* Al1 B1 Ga1 P3 [Imm2]: DFT (PBEsol) electron band mass 0.34 mₑ
* As1 Mg1 Tl1 [P4/nmm]: r2SCAN meta-GGA (remark: doubtful: the gap is so narrow that the bands may be inverted) electron band mass 0.18 mₑ
* Cu2 Mg1 S1 Se3 Sn1 [Cm]: r2SCAN meta-GGA electron band mass 0.08 mₑ
* Ga1 In1 P3 Y1 [P6₃mc]: r2SCAN meta-GGA electron band mass 0.12 mₑ
* As1 Au1 Ca1 Sr1 [F4̄3m]: TASK electron band mass 0.19 mₑ
* B1 Br2 K1 Mg2 O3 [R32]: r2SCAN meta-GGA electron band mass 0.45 mₑ
* Ca1 S2 Se1 Te1 Zn3 [Pmm2]: r2SCAN meta-GGA electron band mass 0.22 mₑ
* PCl3 [P63]: PBEsol+D3(BJ) (remark: doubtful) electron band mass 1.35 mₑ
* Ra2ZrTiO6 [Fm-3m]: DFT (PBEsol) (remark: doubtful) electron band mass 0.64 mₑ
* CsK2I3 [P-3m1]: DFT (PBEsol) electron band mass 0.33 mₑ
* Se2 Sn1 Sr1 [Cm]: TASK electron band mass 0.21 mₑ
* HfSiGe2O8 [Cmmm]: r2SCAN meta-GGA electron band mass 0.36 mₑ
* La2 Mg1 O6 Si1 [C2/m]: MS1 electron band mass 0.71 mₑ
* Ge1 Na2 Te4 Zn1 [I4̄]: HSE06 hybrid DFT electron band mass 1.05 mₑ
* Br1 O6 Pd1 Rb1 [P312]: DFT-LDA electron band mass 1.74 mₑ
* Ba2 Hf1 O6 Pt1 [Fm3̄m]: r2SCAN meta-GGA (remark: doubtful) electron band mass 0.47 mₑ
* Al2 As4 Ga3 Sb1 [Cm]: r2SCAN meta-GGA electron band mass 0.08 mₑ
* Na2Mg2SbAs [P4mm], 1 + 1 superlattice: r2SCAN meta-GGA electron band mass 0.22 mₑ
* Cd2 Mg2 Se5 Zn1 [Imm2]: r2SCAN+rVV10 electron band mass 0.16 mₑ
* Na2HOCl [P21/m]: mTASK electron band mass 0.52 mₑ
* Sr2AuP [Fm-3m]: DFT-LDA electron band mass 0.12 mₑ
* Al1 In1 Li2 S2 Se2 [P1]: r2SCAN+SOC electron band mass 0.34 mₑ
* Cd3 Mg2 Se6 Zn1 [P1]: DFT (PBEsol) electron band mass 0.12 mₑ
* RbSnH [P21/m]: DFT (PBEsol) electron band mass 0.14 mₑ